According to PBEsol, the band of the antisymmetric Si-O stretch of O bonded to two Si (one mode per cell) at the reacting site before the step O-SiMe3* + Al2Me6 → O-Al2Me5* + SiMe4 (earlier: SiMe3(NMe2) binds at O-H and loses NMe2 as HNMe2) on α-cristobalite SiO₂(101) with a single-silanol density of 4.9 nm⁻² (1.6 nm² cell) (remark: not checked against measurements) has an absolute IR intensity A per cell (E-field perpendicular to the surface) of 360 km/mol.